Calculated properties

Formula & Symmetry & Case & Theory & Remark & Result & lab value \\
\hline
Y2OH4 & R-3m & - & GGA-PBEsol & doubtful & mean electronic relative permittivity 7.947; long-wavelength refractive index (mean over directions) 2.819 & - \\
AgAuCs$_{2}$K$_{2}$Sb$_{2}$ & P-1 & - & r2SCAN meta-GGA & doubtful & mean electronic relative permittivity 6.451; long-wavelength refractive index (mean over directions) 2.540 & - \\
Ca4Sc2Ga4O13 & I-42m & - & r2SCAN meta-GGA & - & mean electronic relative permittivity 2.921; long-wavelength refractive index (mean over directions) 1.709; birefringence (extraordinary less ordinary index) -0.003 & - \\
Br$_{4}$Cl$_{2}$PbRbSb & C2 & - & GGA-PBEsol & - & mean electronic relative permittivity 3.676; long-wavelength refractive index (mean over directions) 1.917 & - \\
baddeleyite-type NNbO & P2$_{1}$/c & - & r2SCAN+D3(BJ)-ATM & - & mean electronic relative permittivity 9.400; long-wavelength refractive index (mean over directions) 3.066 & - \\
Ba$_{2}$BiKO$_{5}$ & Immm & under biaxial strain of -3% in the (010) plane & r2SCAN+D3(BJ) & - & mean electronic relative permittivity 3.886; long-wavelength refractive index (mean over directions) 1.971 & - \\
chalcopyrite GeMgP$_{2}$ & - & - & PBEsol+D3(BJ) & doubtful & mean electronic relative permittivity 9.582; long-wavelength refractive index (mean over directions) 3.095 & - \\
ordered CaAl$_{0.5}$Ga$_{0.5}$SbO$_{5}$ & C2 & - & r2SCAN+D3(BJ) & - & mean electronic relative permittivity 3.362; long-wavelength refractive index (mean over directions) 1.833 & - \\
Zn6TiO8 & Fm-3m & +1.5% uniaxial strain along [111] & r2SCAN+D3(BJ)-ATM & - & mean electronic relative permittivity 4.715; long-wavelength refractive index (mean over directions) 2.171; birefringence (extraordinary less ordinary index) 0.015 & - \\
CaMg$_{6}$Sb$_{6}$Sr$_{2}$ & P-31m & - & GGA-PBEsol & - & mean electronic relative permittivity 10.42; mean lattice thermal conductivity at 300 K 4.525 W/(m K); lattice thermal conductivity across the c axis at 300 K 4.568 W/(m K); lattice thermal conductivity along the c axis at 300 K 4.441 W/(m K); mean lattice thermal conductivity at 300 K with a single isotope of each element 4.574 W/(m K); long-wavelength refractive index (mean over directions) 3.228 & - \\
Cl$_{6}$GeK$_{2}$ & I4/m & - & DFT-LDA & - & mean electronic relative permittivity 3.053; long-wavelength refractive index (mean over directions) 1.747 & - \\
Se$_{2}$Te & P4$_{1}$2$_{1}$2 & - & DFT-LDA & doubtful & mean electronic relative permittivity 18.89; long-wavelength refractive index (mean over directions) 4.347 & - \\
AgLi4NBr2 & R-3m & - & r2SCAN+D4 & doubtful & mean electronic relative permittivity 4.611; long-wavelength refractive index (mean over directions) 2.147 & - \\
Ba$_{3}$O$_{2}$P$_{2}$Se$_{6}$ & P-3m1 & under biaxial strain of -1.5% in the (0001) plane & GGA-PBEsol & doubtful & mean electronic relative permittivity 5.745; long-wavelength refractive index (mean over directions) 2.397 & - \\
Sr2ZrTiN4 & P4mm & - & r2SCAN meta-GGA & doubtful: two programs disagree under PBEsol & mean electronic relative permittivity 6.720; long-wavelength refractive index (mean over directions) 2.592 & - \\
LuSTe$_{3}$Tl$_{2}$Y & Pm & lattice fixed to that of LaYTl$_{2}$Te$_{3}$S & GGA-PBEsol & doubtful & mean electronic relative permittivity 9.321; long-wavelength refractive index (mean over directions) 3.053 & - \\
ordered SrTe$_{0.8}$Se$_{0.2}$ & C2/m & - & GGA-PBEsol & - & mean electronic relative permittivity 6.087; long-wavelength refractive index (mean over directions) 2.467 & - \\
F$_{4}$La$_{3}$O$_{4}$Y & I4mm & - & r2SCAN meta-GGA & - & mean electronic relative permittivity 3.350; long-wavelength refractive index (mean over directions) 1.830; birefringence (extraordinary less ordinary index) -0.113 & - \\
ordered Sr$_{0.5}$Ca$_{0.5}$SnO$_{3}$ & Amm2 & - & EV93 & - & mean electronic relative permittivity 3.980; long-wavelength refractive index (mean over directions) 1.995 & - \\
AlAsSZn & R3m & - & GGA-PBEsol & doubtful & mean electronic relative permittivity 7.743; long-wavelength refractive index (mean over directions) 2.783 & - \\
sphalerite TeZn & - & -1.6% strain applied along the [111] axis & GGA-PBEsol & doubtful & mean electronic relative permittivity 9.092; long-wavelength refractive index (mean over directions) 3.015 & unstrained TeZn (F-43m): electronic permittivity = 7.4, refractive index = 3.1 (single crystal, at 590 nm) \\
ordered SnSe$_{0.5}$S$_{1.5}$ & R-3m & under biaxial strain of +1.2% in the (0001) plane & GGA-PBEsol & doubtful & mean electronic relative permittivity 7.973; long-wavelength refractive index (mean over directions) 2.824 & - \\
BrCl$_{2}$K & P6$_{3}$/mmc & - & r2SCAN+D3(BJ) & - & mean electronic relative permittivity 2.560; long-wavelength refractive index (mean over directions) 1.600; birefringence (extraordinary less ordinary index) 0.558 & - \\
ordered Zn$_{0.2}$Cd$_{0.8}$S$_{0.4}$Se$_{0.6}$ & R3m & - & r2SCAN+D3(BJ)-ATM & doubtful & mean electronic relative permittivity 6.186; long-wavelength refractive index (mean over directions) 2.487 & - \\